In3Al3As4P2 (space group Cm) by DFT-HSE06 -> calculated energy gap 1.68 eV
K₂TlBr₃ (space group Immm, #71) by DFT-PBEsol -> calculated energy gap 3.52 eV
Pb₂CoTeO₆ (space group R3̄, #148), uniaxially strained by +3.6% along [0001] by HSE12s -> calculated energy gap 3.71 eV
MnPdP (space group P6̄2m, #189), parallel (FM) spin order by HSE12s -> calculated energy gap 0.00 eV